[r²SCANh] HgTi2O5 (P-1): computed E_g = 3.9 eV
[G0W0@r²SCAN (with r²SCAN's spin-orbit coupling added)] Be2GeO4 (I-42d): computed min. direct gap (G0W0, incl. SOC) = 7.23 eV, computed difference between the direct and fundamental band gaps (G0W0+SOC) = 0.04 eV
[r2SCAN] hexagonal ZnTi₃N₂ (P6₃/mmc, #194): smallest principal value of the phonon-limited resistivity tensor at room temperature = 47.64 μΩ cm
[r²SCAN+rVV10] orthorhombic K₂AgInP₂ (Ibam, #72): computed E_g = 1.0 eV